Simulation summary

We ran r2SCAN on CaNi2Ge in P63/mmc and found that its density of states at the Fermi level is 0.54 per eV per atom.
When NaMnSb in P4/nmm is calculated with r2SCAN, the incompressibility is 32 GPa.
We ran r2SCAN on Mg8Ni2Ir in C2/m and found that its Ni 3d orbital occupancy per atom is 9.2, its EF-referenced center of mass of the occupied Ni 3d partial DOS is -1.52 eV, its Ir 5d orbital occupancy per atom is 8.8 and its EF-referenced center of mass of the occupied Ir 5d partial DOS is -2.22 eV.
When AlSAt in Pca2_1 is calculated with r2SCAN+rVV10, the cell volume per atom is 32 Å³ per atom.
We ran r2SCAN on Hf4NbRu5 in P4/mmm (remark: metallic, and in good metals electrons carry most of the heat) and found that its B/G ratio is 2.25, its longitudinal acoustic velocity is 5.12 km s⁻¹, its vt is 2.71 km s⁻¹, its average sound speed v_avg is 3.03 km s⁻¹, its characteristic Debye temperature Θ is 353 K and its minimum lattice thermal conductivity is 0.90 W/(m K).
We ran HSE06 on superhydrous phase B (Mg10Si3O14(OH)4) in Pnnm and found that its calculated Eg^dir is 7.12 eV and its calculated Eg (with SOC) is 7.12 eV.
When BaMg4In8 in I4/mmm is calculated with r2SCAN, the density of states at the Fermi level is 0.38 per eV per atom.
When CuPdZr2F11 in C2/m is calculated with r2SCAN, the absolute value of the nuclear quadrupole coupling constant of zirconium is 36.7 MHz and the Zr NQR frequency ν_NQR (highest line) is 11.0 MHz.
We ran r2SCAN on Ba2PdSi in Amm2 and found that its interband ε2 at 3 eV is 12 and its interband ε2 at 5 eV is 4.9.
We ran r2SCAN+rVV10 on C15H11NO2 in P2_1 and found that its average Bader volume per C atom is 10.0 Å^3, its average Bader volume per H atom is 6.6 Å^3, its average Bader volume per O atom is 18.9 Å^3 and its average Bader volume per N atom is 10.9 Å^3.
When ZrNbAs in I4/mmm is calculated with r2SCAN, the reflectance at 450 nm is 54 %, the reflectance at 550 nm is 56 %, the reflectance at 633 nm is 56 % and the reflectance at 650 nm is 58 %.
We ran r2SCAN on TiAu6Al2 in Fmmm and found that its abs. cross section per particle volume (small sphere in water, 400–700 nm) is 12 μm²/μm³ and its abs. cross section per particle volume (small sphere in water, 700–1350 nm) is 4.2 μm²/μm³.
We ran r2SCAN on Hf2Ge in I4/mcm and found that its formation enthalpy is -0.7 eV per atom.
When Pt3Si in P4/mbm is calculated with r2SCAN, the density of states at the Fermi level is 0.17 per eV per atom.
We ran r2SCAN on Hf2TaFe5B2 in P4/mbm and found that its absolute value of the nuclear quadrupole coupling constant of tantalum is 366 MHz, its Ta NQR frequency ν_NQR (highest line) is 78.5 MHz, its EFG Vzz (B) is -0.13 ×10²¹ V/m², its B-site field-gradient asymmetry parameter is 0.83, its absolute value of the nuclear quadrupole coupling constant of boron is 0.128 MHz and its B NQR frequency ν_NQR (highest line) is 0.071 MHz.
We ran r2SCAN shifted to the HSE06 gap on scandium sesquisulfide in Pnma and found that its calculated absorption onset relative to the band gap is 0.35 eV, its photon energy at which the direct absorption coefficient reaches 10 μm⁻¹ is 3.10 eV, its optical absorption coefficient for vertical transitions at a wavelength of 589 nm is 0.00 per μm and its ideal solar cell efficiency for a 0.5 μm thick absorber with direct absorption only is 7.7 %.